{"formula": "CaPbCdCl6", "sg": "P-6", "xc": "r²SCAN+rVV10", "cell volume per atom [Å³ per atom]": 22.3}